DFT results

monoclinic SbSeCl in P2₁/m / PET-OMat-S+D3(BJ) (machine-learned potential) / volume 28.2 Å³/atom
hexagonal Laves phase Be₂W, Zr substituting for W (ZrW), 1 in every 12 substituted / PBEsol / density of states within about 0.4 eV of the Fermi level 0.302 states/eV per atom
LaRhPdGa2 in I-4m2, Ge substituting for Ga, 1 in 10 / PBEsol / density of states within about 0.4 eV of the Fermi level 0.611 states/eV per atom
tetragonal CaNb₂Ir₂ in I4/mmm, Sc substituting for Nb (ScNb), 1 in every 10 substituted / r²SCAN / density of states within about 0.4 eV of the Fermi level 0.470 states/eV per atom
La6AuAg2 in P-3m1, (10-10) surface, 9.4 Å film / MS1 (remark: doubtful: it includes the strain energy of another functional's geometry) / surface energy 0.78 J/m2
tetragonal CaY₂As₂ (100) in P4/mbm, 3.9 Å thin film / PET-OMAD-S (machine-learned potential) / surface energy 1.26 J/m2
hexagonal Ta₂CoAl₃ (10-10) in P6₃/mmc, 8.8 Å thin film / r²SCAN / surface energy 2.20 J/m2
rhombohedral Co₂PdNi₂ (10-11) in R-3m, 4.4 Å thin film / TM / density of states within about 0.2 eV of the Fermi level 1.104 states/eV per atom / spin polarisation near the Fermi level -70.93 % / largest spin moment on one atom 1.922 μB
monoclinic KCr₅Se₈ in C2/m, neutral Se self-interstitial (Seᵢ), 28 atoms per supercell / r²SCAN / net spin moment of the cell 30 μB / largest spin moment on one atom 3.125 μB
orthorhombic ZrSSe in Pmn2₁, two-dimensional crystal, layer count 5 / r2SCAN+D3(BJ)-ATM (remark: doubtful) / electron affinity 5.19 eV
hexagonal SrMg₅ in P6/mmm, Ca substituting for Sr (CaSr), 1 in every 12 substituted / HSE06 / substitution energy 0.19 eV
LaBiO2Te in I4mm / HSE03 / mean electron mass 0.20 m_e
Nb2W2Mo3 in C2/m / PET-OMat-S (machine-learned potential) / energy of formation -0.06 eV/atom
monoclinic Ba₂Ta₂O₇ (110) in C2/m, 6.2 Å thin film / LDA (remark: doubtful: it includes the strain energy of another functional's geometry) / surface energy 0.58 J/m2
tetragonal RhSn₄ (110) in I4₁/acd, 8.9 Å thin film / HSE06 (remark: doubtful: it includes the strain energy of another functional's geometry) / surface energy 0.72 J/m2
rhombohedral Bi₃Se₄ in R-3m, Ga substituting for Bi (GaBi) (site 2 of 2), 1 in every 12 substituted / vdW-DF2 / density of states within about 0.4 eV of the Fermi level 0.302 states/eV per atom
SnGe2Si5 in I-42m, neutral Ge vacancy, 32-atom cell / HSE06 / calculated gap between filled and empty levels 0.000 eV
monoclinic Y₂Rh₂Zn (100) in C2/c, 19.1 Å thin film / PBEsol / density of states within about 0.2 eV of the Fermi level 0.567 states/eV per atom
Mn5Si3-type pentatitanium trisilicide, Sb substituting for Ti (SbTi) (15-fold site), 1 in every 20 substituted / r2SCAN+SOC / density of states within about 0.4 eV of the Fermi level 0.710 states/eV per atom
tetragonal Ru₄Ir₅ in I4/mmm, neutral vacancy on the Ir sublattice (VIr) (next to 6 Ir and 6 Ru), 27 atoms per supercell / r2SCAN+SOC / density of states within about 0.4 eV of the Fermi level 0.954 states/eV per atom
trigonal Ti₂TaRu₆Al₃ in P-3m1 / r2SCAN+SOC / calculated band gap 0.00 eV
CaNi2Ga in P63/mmc, (11-20) surface, 10.2 Å film / r²SCAN / mean distance to the nearest neighbour 2.466 Å / distance between the film's outermost nuclei 8.215 Å / shortest distance between two atoms 2.338 Å
Co4NiCu2 in R-3m, (11-20) surface, 4.9 Å film / r²SCAN / work function 4.45 eV
trigonal Ga₅Al₃Se₄S₄ in P3m1, neutral antisite Al on the Ga sublattice (AlGa) (site 2 of 5), 48-atom host supercell, chemical potentials taken from the elemental phases / LDA (remark: doubtful: it includes the strain energy of another functional's geometry) / defect formation energy -0.31 eV